formula  space group  case  theory  remark  result
cubic HfC  Fm$\bar{3}$m, #225  solute Ca atoms, chemical-potential range limited by precipitation of the pure elements or by vacancies forming spontaneously, without other compounds as competing phases  optB86b-vdW on r2SCAN geometries  the same calculation in r2SCAN missed its lab check; this route is in doubt  equilibrium E$_a$ for Hf-vacancy-assisted diffusion from the ground-state site, Hf-rich 11.89 eV; equilibrium activation energy for diffusion by the Hf vacancy mechanism, relative to its most stable site (C-rich limit) 10.47 eV
HfB2  P6/mmm  dissolved Os, rich limits set by the pure elements or spontaneous vacancies, ignoring other compounds  RPBE on r2SCAN geometries  the same calculation in r2SCAN missed its lab check; may not be converged with the cell's size; this route is in doubt  equilibrium E$_a$ for Hf-vacancy-assisted diffusion from the ground-state site, Hf-rich 8.87 eV; equilibrium activation energy for diffusion by the Hf vacancy mechanism, relative to its most stable site (B-rich limit) 5.94 eV